formula & case & theory & remark & log10 of the backward rate constant in s⁻¹ (300 °C, per site at unit coverages) \\
\hline
splitting of surface-bound Si$_{2}$H$_{6}$ into adsorbed SiH$_{3}$SiH$_{2}$ and one hydrogen adatom on the silicon-terminated (112) face of tetragonal MoSi$_{2}$ precovered with 7.3 oxygen atoms per square nanometer & supercell area of 1.24 nm² & harmonic transition-state theory on RPBE//rev-vdW-DF2 & the surface itself rearranges; the layer rearranges into a lower form than its reference; the layer has a lower arrangement that the search missed; counts from the reactant's rearranged layer; may include a further rebuilding of the surface; a lower path may have been missed & 1.5 \\
SiBr$_{4}$* → SiBr$_{3}$* + Br* on Mo(111) & - & harmonic transition-state theory on RPBE//rev-vdW-DF2 & it probably has a faster way to split; no saddle, as the path falls straight to the products; a reactant or product has no intact minimum; further bonds break past the saddle & 2.9 \\
splitting of surface-bound CHNH into surface-bound HCN and one hydrogen adatom on the silicon/titanium-terminated (131) face of C54 TiSi$_{2}$ (a-axis shortest, c-axis longest) & - & harmonic transition-state theory on optB88-vdW//rev-vdW-DF2 & the same calculation in rev-vdW-DF2 missed its lab check on barriers; the surface itself rearranges & 5.7 \\
reaction Ru(chd)(CO)3* → Ru(CO)3* + chd* on Ru(10-11) & chd: 1,3-cyclohexadiene & harmonic transition-state theory on rev-vdW-DF2 & this method missed its lab check on barriers; a ligand is bound by another atom than usual; the saddle has no imaginary mode on a rigid slab; the barrier may be too low, as DFT didn't follow the whole path; an earlier saddle may be higher & 6.7 \\